CsH₂I (Pmmn)
functional: PBEsol+D3(BJ)
electron effective mass m*: 0.72 m0

Cd4MgSe4Te (Imm2)
functional: HSE06
electron effective mass m*: 0.13 m0

Ca₃BeN₂O (P4/mmm)
functional: MS1
electron effective mass m*: 0.37 m0

Mg₃ZnCl₈ (C2)
functional: PBEsol
electron effective mass m*: 0.48 m0

Sn₃MgSe₂Te₂ (R3m)
functional: r2SCAN
remark: doubtful: the gap is so narrow that the bands may be inverted
electron effective mass m*: 0.24 m0

AgAuZnSiSe₄ (I4̄)
functional: r²SCAN-L
remark: doubtful: the gap is so narrow that the bands may be inverted
electron effective mass m*: 0.07 m0

LiScNiSi (F-43m)
functional: rev-vdW-DF2
electron effective mass m*: 0.91 m0

MgBeZn₂Se₄ (R3m)
functional: PBEsol
electron effective mass m*: 0.14 m0